compound & space group & system & theory & remark & result \\
\hline
monoclinic ScVC & No. 12 & H_i & r2SCAN & - & binding energy of one added H atom 1.04 eV; volume that one added H atom takes up 1.5 Å³; change of the cell's net moment with one H atom added 0.00 μB \\
orthorhombic BaUPt2 & No. 59 & H_i & r2SCAN & - & binding energy of one added H atom 0.52 eV; volume that one added H atom takes up 17.4 Å³; change of the cell's net moment with one H atom added 0.00 μB \\
cubic IrGa & No. 198 & H_i & r2SCAN & - & binding energy of one added H atom -0.52 eV; volume that one added H atom takes up 3.1 Å³; change of the cell's net moment with one H atom added 0.00 μB \\
Ni3Sn2Sb & Cmcm & interstitial H & r2SCAN & - & binding energy of one added H atom -0.50 eV; volume that one added H atom takes up 4.2 Å³; change of the cell's net moment with one H atom added 0.00 μB \\
monoclinic Li5Au6Al & No. 10 & H_i & r2SCAN & - & binding energy of one added H atom -0.08 eV; volume that one added H atom takes up 2.0 Å³; change of the cell's net moment with one H atom added 0.00 μB \\
orthorhombic YNiB4 & No. 55 & H_i & r2SCAN & - & binding energy of one added H atom -0.97 eV; volume that one added H atom takes up 2.4 Å³; change of the cell's net moment with one H atom added 0.00 μB \\
tetragonal TiNbCuZnGa4 & No. 123 & H_i & r2SCAN & - & binding energy of one added H atom -0.87 eV; volume that one added H atom takes up 3.5 Å³; change of the cell's net moment with one H atom added 0.00 μB \\
Mg2MoN3 & C2/m & interstitial H & r2SCAN & may include the filling of a band & binding energy of one added H atom -0.41 eV \\
rhombohedral Ti5C4N & No. 166 & H_i & r2SCAN & - & binding energy of one added H atom -1.15 eV; volume that one added H atom takes up 2.5 Å³; change of the cell's net moment with one H atom added 0.00 μB \\
NdMg2 & Fd-3m & interstitial H & r2SCAN & 4f moments left out & binding energy of one added H atom 0.48 eV; volume that one added H atom takes up 3.1 Å³; change of the cell's net moment with one H atom added 0.00 μB \\
orthorhombic W26C27 & No. 38 & H_i & r2SCAN & - & binding energy of one added H atom 0.48 eV; volume that one added H atom takes up 0.7 Å³; change of the cell's net moment with one H atom added 0.00 μB \\
Y3Ni4 & Cmcm & interstitial H & r2SCAN & - & binding energy of one added H atom 0.55 eV; volume that one added H atom takes up 2.2 Å³; change of the cell's net moment with one H atom added 0.00 μB \\